DFT results

B2 ScAg (space group Pm-3m) / PBEsol / elastic constant C44: 48.83 GPa / Voigt-Reuss-Hill Poisson ratio ν_VRH: 0.325 / longitudinal sound velocity vl (polycrystalline): 4.622 km s⁻¹ / polycrystalline shear wave velocity: 2.354 km s⁻¹ / Debye temperature ΘD from the average sound velocity: 292.3 K
In₆GaSb₇ (space group R3m, #160) / PET-OMAD-S (machine-learned potential) / elastic constant C44: 18.96 GPa